First-principles data

KV4S8 (R3m) | r²SCAN | volume 24 Å³/atom
Al2B7C8N3 (Amm2) | r²SCAN | volume 11 Å³/atom
YAH (YAlO3) | r2SCAN+U ΔSCF, scaled to measurement | estimated energy of Ce³⁺'s lowest 4f-5d absorption 2.98 eV
CaMg2Se3 (P-3m1) | r2SCAN+rVV10 | shear modulus 41 GPa | Young's modulus 102 GPa
Si3CO4 (C2/c) | r²SCAN | shear modulus 48 GPa | Young's modulus 116 GPa
Li3Ag4CuCd4In8S20 (I-4) | r²SCAN | net magnetic moment 0.0 μB/atom
Hf2SnO5 (Pca21) | r²SCAN | formation energy -3.2 eV/atom
Ba6Mg2MnHfMo2O18 (Immm) | r²SCAN | volume 13 Å³/atom
Ta3VP4 (Pmm2), (102) face | r²SCAN | surface energy 2.4 J/m2
GaTi2VO8 (Pc) | r2SCAN+rVV10 | density 4.81 g/cm³ | energy above competing phases 15 meV/atom | cohesive energy 6.24 eV/atom
ScIr3B (Pm-3m) | r²SCAN | bulk modulus 257 GPa
Zn8Ga4TaSb3N16 (P1), (1-30) face | r²SCAN | surface energy 1.4 J/m2
Pb2Al2S3 (P-3m1) | r²SCAN | formation energy -0.8 eV/atom
NiTc2O8 (P-3m1) | r2SCAN+U+rVV10 (remark: the magnetic order is undecided) | net magnetic moment 0.2 μB/atom
Tl23Hg(P2O7)6 (P3) | r²SCAN | formation energy -1.8 eV/atom
ordered Ge0.25Si0.75C (I-42m) | a fit to the RPA's screening (on r2SCAN's bands) | inverse range of the screening 1.44 Å⁻¹
LiPtZn2 (F-43m), (100) face | r2SCAN+rVV10 | surface energy 1.4 J/m2
BaIrAs3 (I4mm), (112) face | r²SCAN | surface energy 0.6 J/m2
Mg2OTe (Pmmn) | r²SCAN | density 4.54 g/cm³ | cohesive energy 4.00 eV/atom
MAX-phase Nb2GaC | r²SCAN | formation energy -0.6 eV/atom
Y5Ni10Ir2 (Imm2), helium interstitial (He_i) | r²SCAN (remark: in a cell of 17 atoms) | binding energy of one added He atom -0.86 eV | volume that one added He atom takes up 2.5 Å³
Ni2MoO6 (P-31m) | r2SCAN+U | bulk modulus 216 GPa
RuIrTe4 (P21/c) | r²SCAN | shear modulus 75 GPa | Young's modulus 186 GPa
MgSnI4 (P21/m) | r²SCAN | shear modulus 6 GPa | Young's modulus 14 GPa
In6Zr9N13 (P-3m1) | r²SCAN | volume 15 Å³/atom
LiAgZn4Al2O8 (Pc), (010) surface | r²SCAN | surface energy 0.8 J/m2
Ba4RuZn (F-43m), ISPIN = 1 | r²SCAN | density 5.45 g/cm³ | cohesive energy 2.51 eV/atom | states at Fermi level 0.98 per eV per atom
In5Ge4Se14 (C2/m) | r2SCAN+rVV10 | bulk modulus 32 GPa
Ca2MgTeO6 (P-1), (011) face | r²SCAN | surface energy 1.1 J/m2
Rb2SnTe5 (I4/mcm) | DD-RSH-CAM with spin-orbit coupling | calculated excess of the least direct gap over the band gap by DD-RSH-CAM 0.03 eV
Ra2CeRuO6 (Fm-3m) | HSE | calculated band gap 1.9 eV
CeSi2 (I41/amd), ISPIN = 1 | r²SCAN | shear modulus 45.5 GPa | Young's modulus 118 GPa